crystal  theory  result
Al substituting for Si in plane 3 (site 4, 4 Si neighbors) at the a-Ti0.33Si0.67/Si interface, sample 2  r²SCAN (VASP, relaxed)  segregation energy relative to the bulk -0.66 eV; ΦBn shift 0.520 eV; change in volume relative to the undoped structure -1.05 Å3
S-for-Ge substitution on the amorphous side of the Ti0.50(Si,Ge)0.50/Si0.5Ge0.5 junction (sample 4, site 9, local environment: 5 Ti, 1 Ge, 2 Si)  HSE06+SOC  segregation energy relative to the bulk -2.41 eV; ΦBn shift 0.045 eV
Ga substituting for Si in plane 3 (site 1, 4 Si neighbors) at the a-Ti0.50Si0.50/Si interface, sample 11  HSE06+SOC  segregation energy relative to the bulk -0.87 eV; ΦBn shift 0.254 eV
Ga-doped a-Ti0.50(Si,Ge)0.50/Si0.5Ge0.5 contact (wide-cell sample 7, dopant on Ge site 5 in plane 3, with 2 Ge and 2 Si neighbors)  r²SCAN (VASP, relaxed, cells: 2)  segregation energy relative to the bulk -0.21 eV; ΦBn shift 0.169 eV; change in volume relative to the undoped structure -2.21 Å3
P_Si in the film at the a-Ti0.50(Si,Ge)0.50/Si0.5Ge0.5 interface (sample 15, site 2, neighbors: 1 Ti, 2 Ge, 2 Si)  HSE06 (VASP, unrelaxed, k points: 2)  segregation energy relative to the bulk -0.6 eV; ΦBn shift -0.239 eV
B for Si in plane 4 (site 1, with 4 Si as neighbours) at a contact of amorphous Ti0.50Si0.50 on Si, sample 5  HSE06+SOC  segregation energy relative to the bulk -1.14 eV; ΦBn shift 0.671 eV
B substituting for Ge in plane 2 (site 2, 4 Ge neighbors) at the a-Ti0.50Ge0.50/Ge interface, sample 1  r²SCAN (our DFT code, on VASP's structure, k points: 4)  segregation energy relative to the bulk 0.2 eV; ΦBn shift 0.195 eV
P substituting for Si in plane 2 (site 1, 4 Si neighbors) at the a-Ni0.50Si0.50/Si interface, sample 3  HSE06 (our DFT code, unrelaxed, k points: 2)  segregation energy relative to the bulk -1.07 eV; ΦBn shift -0.744 eV
Al_Ge at the a-Ti0.62(Si,Ge)0.38/Si0.5Ge0.5 contact (plane 3, site 4, 3 Ge + 1 Si neighbours, sample 2)  HSE06 (our DFT code, unrelaxed, k points: 2)  segregation energy relative to the bulk -0.65 eV; ΦBn shift 0.574 eV
selenium incorporated in the film on the silicon site surrounded by 4 titanium and 1 silicon atoms (site 1) in sample 1 of silicon contacted with amorphous Ti0.50Si0.50  HSE06+SOC  segregation energy relative to the bulk -2.29 eV; ΦBn shift -0.003 eV
In for Ge in the film (site 15, with 5 Ti, 2 Ge and 2 Si as neighbours) at a contact of amorphous Ti0.50(Si,Ge)0.50 on Si0.5Ge0.5, wide sample 4  r²SCAN (our DFT code, on VASP's structure)  segregation energy relative to the bulk -0.41 eV; ΦBn shift 0.019 eV
As for Ge in plane 4 (site 3, with 1 Ge and 3 Si as neighbours) at a contact of amorphous Ti0.50(Si,Ge)0.50 on Si0.5Ge0.5, sample 6  r²SCAN (VASP, relaxed, k points: 4)  segregation energy relative to the bulk -0.58 eV; ΦBn shift -0.550 eV; change in volume relative to the undoped structure 0.742 Å3
arsenic impurity in a cavity of the amorphous Ti0.50Si0.50 overlayer at its contact with the silicon substrate (site 3, neighbouring 2 Ti and 6 Si, sample 6)  r²SCAN (VASP, unrelaxed)  segregation energy relative to the bulk 3.19 eV; ΦBn shift -0.039 eV
in-film P-on-Si substitution with 7 Ti and 2 Si neighbours at the a-Ti0.50Si0.50-on-Si contact (site 23, wide sample 7)  r²SCAN (our DFT code, on VASP's structure, k points: 3)  segregation energy relative to the bulk -0.63 eV; ΦBn shift 0.001 eV
antimony dopant occupying silicon site 22 (surrounded by 7 Ti, 1 Ge and 1 Si) in the film of an a-Ti0.50(Si,Ge)0.50-on-Si0.5Ge0.5 contact (wide sample 4)  r²SCAN (our DFT code, on VASP's structure)  segregation energy relative to the bulk -0.81 eV; ΦBn shift -0.008 eV
As substituting for Si in plane 4 (site 1, 4 Si neighbors) at the a-Pt0.50Si0.50/Si interface, sample 3  HSE06+SOC  segregation energy relative to the bulk -0.91 eV; ΦBn shift -1.009 eV
substitutional Sn on Si site 2 (3 Co and 4 Si neighbors) in layer 1 of the a-Co0.50Si0.50/Si interface (sample 1)  r²SCAN (VASP, unrelaxed, spin orbit: False)  segregation energy relative to the bulk 0.42 eV; ΦBn shift -0.01 eV
substitutional Sn on Si site 1 (3 Ti and 3 Si neighbors) in layer 1 of the a-Ti0.50Si0.50/Si interface (sample 7)  HSE06+SOC  segregation energy relative to the bulk -0.3 eV; ΦBn shift 0.005 eV
substitutional P on Si site 3 (4 Co and 2 Si neighbors) in layer 1 of the a-Co0.50Si0.50/Si interface (sample 1)  HSE06+SOC  segregation energy relative to the bulk -0.9 eV; ΦBn shift -0.08 eV
Se for Si in plane 1 (site 1, with 2 Ge and 2 Si as neighbours) at a contact of amorphous Ti0.50(Si,Ge)0.50 on Si0.5Ge0.5, sample 11  HSE06+SOC  segregation energy relative to the bulk -1.41 eV; ΦBn shift -0.299 eV
substitutional P on Si site 1 (3 Ge and 1 Si neighbors) in layer 2 of the a-Ni0.50(Si,Ge)0.50/Si0.5Ge0.5 interface (sample 4)  HSE06 (our DFT code, unrelaxed, k points: 2)  segregation energy relative to the bulk -1.12 eV; ΦBn shift -0.412 eV
in-film S-on-Si substitution with 2 Ti and 4 Si neighbours at the a-Ti0.50Si0.50-on-Si contact (site 1, wide sample 4)  r²SCAN (our DFT code, on VASP's structure, force limit: 0.015)  segregation energy relative to the bulk -3.04 eV; ΦBn shift 0.089 eV
substitutional As on Si site 1 (3 Ge and 1 Si neighbors) in layer 2 of the a-Ni0.50(Si,Ge)0.50/Si0.5Ge0.5 interface (sample 4)  HSE06+SOC  segregation energy relative to the bulk -1.27 eV; ΦBn shift -0.322 eV
wide sample 4 of the Si/amorphous Ti0.50Si0.50 interface with In in place of Si at site 5 of layer 1 (surrounded by 3 Ti and 2 Si)  HSE06+SOC  segregation energy relative to the bulk -2.74 eV; ΦBn shift 0.065 eV
Sb for Si in plane 1 (site 3, with 4 Ti and 2 Si as neighbours) at a contact of amorphous Ti0.50Si0.50 on Si, sample 7  r²SCAN (VASP, unrelaxed, k points: 4, spin orbit: False)  segregation energy relative to the bulk -1.27 eV; ΦBn shift -0.089 eV
wide sample 3 of the a-Ti0.50(Si,Ge)0.50/Si0.5Ge0.5 contact stack with B in place of Ge in the film (site 3, coordination shell of 4 Ti and 3 Si)  r²SCAN (our DFT code, unrelaxed, k points: 3)  segregation energy relative to the bulk -0.97 eV; ΦBn shift 0.021 eV